* copper aluminum ditelluride (CuAlTe₂) (space group R3m): DFT-PBEsol (remark: without LO-TO splitting) maximum zone-center phonon frequency (no LO-TO splitting) 362 cm^-1
* TiCu3 (space group Fm-3m): DFT-PBEsol (remark: without LO-TO splitting) maximum zone-center phonon frequency (no LO-TO splitting) 274 cm^-1
* rutile TiO2 (space group P42/mnm), +1.8% shear strain between [110] and [001]: DFT-PBEsol (remark: without LO-TO splitting) maximum zone-center phonon frequency (no LO-TO splitting) 795 cm^-1; vs experimental value: unstrained TiO2 (rutile, P42/mnm): highest zone-centre phonon = 826 cm⁻¹ (B2g, highest Raman-active mode)
* Cd₃Pt₄In (space group I4/mmm): DFT-PBEsol (remark: without LO-TO splitting) maximum zone-center phonon frequency (no LO-TO splitting) 183 cm^-1